Calculated properties

| formula | symmetry | system | theory | remark | result |
|---|---|---|---|---|---|
| wurtzite GaN with Zn on 8.33% of the cation sites and Ti on 8.33% of the cation sites | - | (0001) film at 0% biaxial strain, one quasi-random Ga40Zn4Ti4N48 cell, uniform polarization reversal through the layered hexagonal structure | r2SCAN+rVV10 | - | V/N<sub>cation</sub> at the transition state 21.91 Å³; axial ratio c/a of the saddle-point configuration 1.550; calculated band gap (at the transition state) 2.01 eV |
| Si dangling bond backed by C_2O in the interface region of SiO<sub>2</sub> on the 3C-SiC(001) substrate | - | 0.8 Å into the 3C-SiC from interface 1, total charge 0, reaction: Si• + HF → Si-F + H | HISS | one path at one site in one model; the released atom ends up bonded, not free; not checked against measurements | energy change from the isolated neutral dangling bond and gaseous HF to the initial state -0.20 eV; ΔE<sub>TS</sub> vs. DB⁰ + HF(g) 1.41 eV |
| amorphous In-Ga-Zn oxide (In:Ga:Zn = 1:2:1) | - | Zn atom (neighbours O at 1.90, 1.93, 2.01 and 2.13 Å; nearest metal Ga at 2.96 Å; 6.19 Å from the defect) at an O vacancy holding one H (charge 0; as H on metal; the missing O was bonded to 1 In and 2 Ga; nearest metals Ga at 1.8 Å, Ga at 2.3 Å, Ga at 3.1 Å, In at 3.4 Å and Ga at 3.5 Å) | r2SCAN | not checked against measurements; a learned potential made the glass; the isotropic part lacks core polarization; this form is never the stable one in HSE06 | zinc-67 isotropic hyperfine constant 12.6 MHz; smallest-magnitude principal value of the ⁶⁷Zn hyperfine tensor 11.3 MHz; ⁶⁷Zn hyperfine principal value (intermediate in magnitude) 12.1 MHz; largest-magnitude principal value of the ⁶⁷Zn hyperfine tensor 14.3 MHz |
| CH<sub>2</sub>OH on Ru(0001) with 0.6 p-cymene nm⁻² preadsorbed | - | 1.59 nm² cell, cymene: p-cymene | rev-vdW-DF2 | - | net charge of the adsorbed species by Bader analysis -0.30 e; adsorption-induced work function shift Δφ -0.19 eV; upper end of the adsorbate's harmonic vibrational spectrum 3451 cm^-1 |
| bare Pnma-NiSi(010) (shortest cell edge along b) | - | C atom (bonded to 3 H and Al; one of 2 alike) of intact adsorbed AlHMe2, coverage 0.89 per nm² | RPBE ΔSCF on r2SCAN+rVV10 geometries | its lab check passed, but had no case like this; the thin slab distorts; the surface is metastable, as it has a lower form; partly dissociated, with a bond stretched by over 18%; at best metastable, as a reacted form is lower | binding energy of the C 1s photoemission line (zero at the Fermi level, calibrated using one measured line) 283.28 eV |
| wurtzite aluminum nitride | P6<sub>3</sub>mc | Zr substituting for Al, charge 0, spin 1/2, about Cs symmetry, nucleus: Al with 4 N at 1.87 to 1.92 Å, 3.01 Å from the atom with the most spin | PBEsol on HSE06 geometries | - | ²⁷Al nuclear quadrupole coupling constant (NQCC) -2.58 MHz; spin density integrated over the atom's Voronoi cell 0.015 electrons |
| surface decomposition of AlCl2I* to AlCl2* + I* on the Al termination of Ni2Al3(10-11) | - | - | RPBE//rev-vdW-DF2 | this method puts whole depositions too far uphill | surface reaction energy ΔE, each adsorbate in its own cell -0.14 eV |
| beta-Ga2O3 | C2/m | Hf on Ga's site next to Li on Ga's site, charge +1, spin 1, on the Ga site with 4 O at a mean 1.84 Å and the Ga site with 6 O at a mean 2.00 Å, about C1 symmetry, nucleus: O with 3 Ga at 1.86 to 2.00 Å, 4.95 Å from the atom with the most spin | DD-PBE0 on HSE06 geometries | - | ¹⁷O isotropic hyperfine coupling constant -15.1 MHz; A<sub>dip</sub>(¹⁷O) (A∥ = A<sub>iso</sub> + 2A_dip) -10.0 MHz; ¹⁷O quadrupolar coupling constant C<sub>Q</sub> 3.98 MHz; spin density integrated over the atom's Voronoi cell 0.112 electrons |
| zinc-blende gallium arsenide | - | N–Te complex (N<sub>As</sub>–Te<sub>As</sub>), charge +1, atom: N with 4 Ga at 2.03 to 2.08 Å, part of the defect | r2SCAN | - | ground-state q<sub>Bader</sub>(N) -1.34 e |
| antiferrodistortive strontium titanate | - | Cr substituting for Ti, charge -1, spin 3/2, about C1 symmetry, nucleus: Cr with 6 O at 1.97 to 1.99 Å, part of the defect and with the most spin | DD-PBE0 on HSE06 geometries | some of the distortion may be the host's own; its structure isn't quite that of the measured centre | spin density integrated over the atom's Voronoi cell 2.719 electrons |
| clean IrO<sub>2</sub>(110) surface | - | etch step SF6(g) → 3 F (each on 1 Ir) + SF3 (on 1 O) (SF6 breaking its S-F bond), 1.20 nm² cell | r2SCAN+rVV10 | a structure isn't fully relaxed | ZPE correction to the activation energy from the adsorbed state -0.08 eV; zero-point correction to the apparent activation barrier, measured from the separated reactants -0.06 eV; change in zero-point energy from the separated reactants to the product -0.07 eV |
| 4H-SiC | P63mc | Be on Si's site next to Cl on C's site, 4H polytype, charge 0, spin 1/2, on the hexagonal site of C and the quasi-cubic site of Si, about C1 symmetry, nucleus: C with 4 Si at 1.83 to 1.90 Å, 1.83 Å from the atom with the most spin, the lower in isotropic coupling's size of 2 such | PBEsol on HSE06 geometries | - | isotropic HFCC for ¹³C 22.1 MHz; ¹³C anisotropic hyperfine parameter b (A∥ = a + 2b) 1.98 MHz; spin density integrated over the atom's Voronoi cell 0.029 electrons |